Within HSE06 on r2SCAN geometries, an O atom (bonded to 1 In and 3 Zn; 3.23 Å from the defect) at an O vacancy holding two H (charge 0; as two H on metals; the missing O was bonded to 2 In and 1 Ga; nearest metals Ga at 1.8 Å, In at 2.1 Å, Zn at 3.0 Å, In at 3.2 Å and Zn at 3.4 Å) in a-InGaZnO (In:Ga:Zn = 5:1:6) (remark: such values missed their lab check; a learned potential made the glass; includes a lasting rearrangement of the glass) is found to have a C_Q (e²qQ/h) of ¹⁷O of -1.94 MHz.
An O atom (bonded to 2 In and 1 Ga; 2.26 Å from the defect) at interstitial H (charge +1; as a hydroxyl; nearest metals Ga at 2.5 Å, In at 2.7 Å, In at 2.8 Å, Ga at 3.1 Å and In at 3.1 Å) in InGaZnO$_{4}$ in the amorphous state was studied in LAK on r2SCAN geometries (remark: such values missed their lab check; a learned potential made the glass), where its C_Q (e²qQ/h) of ¹⁷O equals 4.31 MHz.
Within HSE06 on r2SCAN geometries, an O atom (bonded to 1 In, 1 Ga and 1 Zn; 3.21 Å from the defect) at an O vacancy (charge 0; the missing O was bonded to 2 Ga and 1 Zn; nearest metals Ga at 1.4 Å, Ga at 1.6 Å, Zn at 1.7 Å, Ga at 3.1 Å and Ga at 3.5 Å) in a-InGaZnO (In:Ga:Zn = 1:1:4) (remark: such values missed their lab check; a learned potential made the glass) is found to have a C_Q (e²qQ/h) of ¹⁷O of 5.37 MHz.
Within HSE06 on r2SCAN geometries, an O atom (bonded to 3 In and 1 Zn; 2.73 Å from the defect) at an O vacancy holding one H (charge -1; as H on metal; the missing O was bonded to 3 In and 1 Zn; nearest metals Zn at 1.8 Å, In at 1.8 Å, In at 2.2 Å, Zn at 2.9 Å and In at 3.2 Å) in amorphous indium-zinc oxide (2:1 In:Zn) (remark: such values missed their lab check; a learned potential made the glass; it may ionize in a larger cell; metals trap two of the electrons, and in HSE06 such forms are almost never as stable as charge +1) is found to have a C_Q (e²qQ/h) of ¹⁷O of -2.30 MHz.
An O atom (bonded to 3 In and 1 Zn; 3.03 Å from the defect) at an O vacancy holding one H (charge +1; as H on metal; the missing O was bonded to 2 In, 1 Ga and 1 Zn; nearest metals Ga at 1.9 Å, In at 2.4 Å, In at 2.5 Å, Zn at 2.6 Å and In at 3.4 Å) in a-InGaZnO (In:Ga:Zn = 3:1:1) was studied in r²SCAN (remark: such values missed their lab check; a learned potential made the glass), where its C_Q (e²qQ/h) of ¹⁷O equals -2.43 MHz and its EFG asymmetry parameter η equals 0.20.
An O atom (bonded to 3 Ga at 1.89 to 1.92 Å) in Ga$_{2}$O$_{3}$ in the amorphous state (defect-free, quenched sample 1) was studied in LAK on r2SCAN geometries (remark: such values missed their lab check; a learned potential made the glass), where its C_Q (e²qQ/h) of ¹⁷O equals 6.94 MHz.
An O atom (bonded to 4 In; 3.12 Å from the defect) at an O vacancy (charge +2; the missing O was bonded to 3 In and 1 Zn; nearest metals In at 2.5 Å, In at 2.5 Å, In at 2.6 Å, Zn at 2.7 Å and In at 3.3 Å) in a-InGaZnO (In:Ga:Zn = 10:1:1) was studied in LAK on r2SCAN geometries (remark: such values missed their lab check; a learned potential made the glass), where its C_Q (e²qQ/h) of ¹⁷O equals -1.93 MHz.
An O atom (bonded to 4 In at 2.14 to 2.26 Å) in amorphous In-Ga-Zn oxide (In:Ga:Zn = 5:1:3) (defect-free, quenched sample 2) was studied in LAK on r2SCAN geometries (remark: such values missed their lab check; a learned potential made the glass), where its C_Q (e²qQ/h) of ¹⁷O equals -2.50 MHz.
Within LAK on r2SCAN geometries, an O atom (bonded to 3 In and 1 Zn; 3.74 Å from the defect) at interstitial H (charge -1; as a hydroxyl; nearest metals In at 2.4 Å, Zn at 2.6 Å, In at 2.8 Å, In at 2.8 Å and In at 3.1 Å) in a-InGaZnO (In:Ga:Zn = 4:1:1) (remark: such values missed their lab check; a learned potential made the glass; metals trap two of the electrons, and in HSE06 such forms are almost never as stable as charge +1; includes a lasting rearrangement of the glass) is found to have a C_Q (e²qQ/h) of ¹⁷O of 1.95 MHz.
An O atom (bonded to 1 In and 3 Zn at 1.95 to 2.08 Å) in amorphous indium-zinc oxide (1:1 In:Zn) (defect-free, quenched sample 2) was studied in LAK on r2SCAN geometries (remark: such values missed their lab check; a learned potential made the glass), where its C_Q (e²qQ/h) of ¹⁷O equals -3.01 MHz.
An O atom (bonded to 2 In, 1 Ga and 1 Zn; 2.74 Å from the defect) at an O vacancy (charge 0; the missing O was bonded to 2 In and 1 Ga; nearest metals In at 1.5 Å, In at 1.6 Å, Ga at 2.9 Å, Ga at 3.1 Å and In at 3.4 Å) in amorphous In-Ga-Zn oxide (In:Ga:Zn = 3:1:2) was studied in r²SCAN (remark: such values missed their lab check; a learned potential made the glass; it may ionize in a larger cell; includes a lasting rearrangement of the glass), where its C_Q (e²qQ/h) of ¹⁷O equals 2.75 MHz and its EFG asymmetry parameter η equals 0.62.
Within HSE06 on r2SCAN geometries, an O atom (bonded to 3 In and 1 Zn; to 2 In and 2 Zn without the defect; 2.08 Å from the defect) at an O vacancy holding one H (charge -1; as H on metal; the missing O was bonded to 1 In, 1 Ga and 2 Zn; nearest metals Zn at 2.0 Å, Ga at 2.0 Å, In at 2.1 Å, Zn at 2.3 Å and Zn at 3.4 Å) in amorphous In-Ga-Zn oxide (In:Ga:Zn = 1:1:2) (remark: such values missed their lab check; a learned potential made the glass; it may ionize in a larger cell; metals trap two of the electrons, and in HSE06 such forms are almost never as stable as charge +1) is found to have a C_Q (e²qQ/h) of ¹⁷O of 1.62 MHz.
Within r²SCAN, an O atom (bonded to 1 In and 3 Zn; to 4 Zn without the defect; 2.29 Å from the defect) at an O vacancy (charge 0; the missing O was bonded to 1 In and 3 Zn; nearest metals Zn at 1.8 Å, Zn at 1.8 Å, Zn at 1.8 Å, In at 2.2 Å and Zn at 3.1 Å) in amorphous indium-zinc oxide (1:3 In:Zn) (remark: such values missed their lab check; a learned potential made the glass; includes a lasting rearrangement of the glass) is found to have a C_Q (e²qQ/h) of ¹⁷O of 1.77 MHz and an EFG asymmetry parameter η of 0.73.
An O atom (bonded to 2 In, 2 Ga and 1 Zn at 1.97 to 2.45 Å) in a-InGaZnO (In:Ga:Zn = 2:1:1) (defect-free, quenched sample 4) was studied in HSE06 on r2SCAN geometries (remark: such values missed their lab check; a learned potential made the glass; the sign means little, as η is near 1), where its C_Q (e²qQ/h) of ¹⁷O equals -2.80 MHz.
Within LAK on r2SCAN geometries, an O atom (bonded to 1 In, 2 Ga and 1 Zn at 1.90 to 2.28 Å) in amorphous In-Ga-Zn oxide (In:Ga:Zn = 4:2:3) (defect-free, quenched sample 1) (remark: such values missed their lab check; a learned potential made the glass) is found to have a C_Q (e²qQ/h) of ¹⁷O of 1.89 MHz.
Within r²SCAN, an O atom (bonded to 2 Ga; to 2 Ga and 1 Zn without the defect; 1.34 Å from the defect) at interstitial H (charge -1; as a hydroxyl; nearest metals Zn at 2.3 Å, Ga at 2.4 Å, Ga at 2.4 Å, In at 2.8 Å and In at 2.9 Å) in a-InGaZnO (In:Ga:Zn = 2:2:1) (remark: such values missed their lab check; a learned potential made the glass; it may ionize in a larger cell; metals trap two of the electrons, and in HSE06 such forms are almost never as stable as charge +1) is found to have a C_Q (e²qQ/h) of ¹⁷O of -6.11 MHz and an EFG asymmetry parameter η of 0.27.
An O atom (neighbours Ga at 1.78 Å (which has 4 O), Ga at 1.79 Å (5 O); 2.93 Å from the defect) at an O vacancy (charge 0; the missing O was bonded to 3 Ga; nearest metals Ga at 1.4 Å, Ga at 1.5 Å, Ga at 2.1 Å, Ga at 3.2 Å and Ga at 3.3 Å) in amorphous gallium-zinc oxide (5:1 Ga:Zn) was studied in LAK on r2SCAN geometries (remark: such values missed their lab check; a learned potential made the glass), where its C_Q (e²qQ/h) of ¹⁷O equals 5.28 MHz and its EFG asymmetry parameter η equals 0.81.
Within LAK on r2SCAN geometries, an O atom (bonded to 2 In and 1 Ga at 1.86 to 2.15 Å) in amorphous In-Ga oxide (In:Ga = 1:2) (defect-free, quenched sample 2) (remark: such values missed their lab check; a learned potential made the glass) is found to have a C_Q (e²qQ/h) of ¹⁷O of 4.04 MHz.
An O atom (bonded to 3 In at 2.09 to 2.22 Å) in In$_{2}$O$_{3}$ in the amorphous state (defect-free, quenched sample 1) was studied in r²SCAN (remark: such values missed their lab check; a learned potential made the glass), where its C_Q (e²qQ/h) of ¹⁷O equals -2.99 MHz and its EFG asymmetry parameter η equals 0.27.
Within LAK on r2SCAN geometries, an O atom (neighbours Ga at 1.91 Å (which has 5 O), Ga at 1.98 Å (6 O), In at 2.13 Å (5 O); 2.95 Å from the defect) at an O vacancy holding one H (charge -1; as H on metal; the missing O was bonded to 3 Ga; nearest metals Ga at 1.8 Å, Ga at 2.2 Å, Ga at 2.4 Å, Ga at 2.8 Å and Zn at 3.2 Å) in amorphous In-Ga-Zn oxide (In:Ga:Zn = 1:4:1) (remark: such values missed their lab check; a learned potential made the glass; it may ionize in a larger cell; metals trap two of the electrons, and in HSE06 such forms are almost never as stable as charge +1) is found to have a C_Q (e²qQ/h) of ¹⁷O of 4.38 MHz and an EFG asymmetry parameter η of 0.39.
Within LAK on r2SCAN geometries, an O atom (bonded to 3 In and 1 Zn; 3.88 Å from the defect) at an O vacancy (charge +2; the missing O was bonded to 1 Ga and 3 Zn; nearest metals Ga at 1.8 Å, Zn at 2.0 Å, Zn at 2.2 Å, Zn at 2.7 Å and In at 3.6 Å) in a-InGaZnO (In:Ga:Zn = 2:1:2) (remark: such values missed their lab check; a learned potential made the glass) is found to have a C_Q (e²qQ/h) of ¹⁷O of 1.95 MHz.
Within LAK on r2SCAN geometries, an O atom (bonded to 3 Ga at 1.85 to 2.06 Å) in amorphous In-Ga oxide (In:Ga = 1:5) (defect-free, quenched sample 2) (remark: such values missed their lab check; a learned potential made the glass) is found to have a C_Q (e²qQ/h) of ¹⁷O of 3.05 MHz.
Within HSE06 on r2SCAN geometries, an O atom (bonded to 1 In, 1 Ga and 1 Zn; 3.20 Å from the defect) at interstitial H (charge -1; as a hydroxyl; nearest metals Ga at 2.4 Å, Ga at 2.5 Å, Zn at 2.6 Å, Zn at 2.7 Å and In at 2.8 Å) in a-InGaZnO (In:Ga:Zn = 1:3:2) (remark: such values missed their lab check; a learned potential made the glass; metals trap two of the electrons, and in HSE06 such forms are almost never as stable as charge +1) is found to have a C_Q (e²qQ/h) of ¹⁷O of 3.32 MHz.
Within r²SCAN, an O atom (bonded to 1 Ga and 2 Zn; 3.01 Å from the defect) at an O vacancy (charge +2; the missing O was bonded to 1 Ga and 2 Zn; nearest metals Ga at 1.8 Å, Zn at 2.6 Å, Zn at 3.0 Å, Zn at 3.3 Å and Zn at 3.5 Å) in amorphous In-Ga-Zn oxide (In:Ga:Zn = 1:3:6) (remark: such values missed their lab check; a learned potential made the glass; includes a lasting rearrangement of the glass) is found to have a C_Q (e²qQ/h) of ¹⁷O of 5.21 MHz and an EFG asymmetry parameter η of 0.52.
Within LAK on r2SCAN geometries, an O atom (neighbours Ga at 2.01 Å (which has 4 O), Ga at 2.01 Å (4 O), Zn at 2.06 Å (4 O), Zn at 2.14 Å (4 O); 2.21 Å from the defect) at an O vacancy (charge +2; the missing O was bonded to 1 In, 1 Ga and 2 Zn; nearest metals Zn at 2.1 Å, Zn at 2.2 Å, In at 2.4 Å, Ga at 2.5 Å and In at 3.0 Å) in a-InGaZnO (In:Ga:Zn = 2:1:3) (remark: such values missed their lab check; a learned potential made the glass) is found to have a C_Q (e²qQ/h) of ¹⁷O of 2.06 MHz and an EFG asymmetry parameter η of 0.72.
Within LAK on r2SCAN geometries, an O atom (bonded to 2 Ga and 2 Zn; 3.01 Å from the defect) at an O vacancy holding two H (charge +2; as one H on metal and a hydroxyl; the missing O was bonded to 2 Ga and 1 Zn; nearest metals Ga at 1.8 Å, Ga at 1.9 Å, Zn at 2.3 Å, Zn at 2.7 Å and Zn at 3.6 Å) in amorphous gallium-zinc oxide (1:2 Ga:Zn) (remark: such values missed their lab check; a learned potential made the glass) is found to have a C_Q (e²qQ/h) of ¹⁷O of 2.62 MHz.
An O atom (bonded to 2 In and 2 Ga at 1.93 to 2.15 Å) in amorphous indium-gallium oxide (1:1 In:Ga) (defect-free, quenched sample 1) was studied in r2SCAN with semicore states (remark: such values missed their lab check; a learned potential made the glass), where its C_Q (e²qQ/h) of ¹⁷O equals -1.82 MHz.
An O atom (bonded to 2 In and 2 Zn; 2.81 Å from the defect) at interstitial H (charge +1; as a hydroxyl; nearest metals Zn at 2.4 Å, Zn at 2.6 Å, Zn at 2.6 Å, In at 2.7 Å and In at 2.8 Å) in amorphous indium-zinc oxide (1:2 In:Zn) was studied in HSE06 on r2SCAN geometries (remark: such values missed their lab check; a learned potential made the glass), where its C_Q (e²qQ/h) of ¹⁷O equals 2.35 MHz.